DFT results

r2SCAN meta-GGA predicts that Ba₂Cd(PO₄)₂ in R3̄m has a net magnetization of 0.00 μB/atom. r2SCAN meta-GGA gives YHfN2 in I41/amd a net magnetization of 0.00 μB/atom. r2SCAN+rVV10 gives RaCO3 in P21/m a net magnetization of 0.00 μB/atom. r2SCAN meta-GGA gives TaIrAu in Pnma a net magnetization of 0.00 μB/atom. r2SCAN+rVV10 gives Ba4Sb2Te in Pbam a net magnetization of 0.00 μB/atom. DFT (PBEsol) predicts that TmHfN2 in R-3m (remark: 4f moments left out) has a net magnetization of 0.00 μB/atom. HSEsol gives CdGa2SiN4 in Pmn21 a net magnetization of 0.00 μB/atom. r2SCAN meta-GGA predicts that YMnBi₂ in P4/nmm has a net magnetization of 0.00 μB/atom.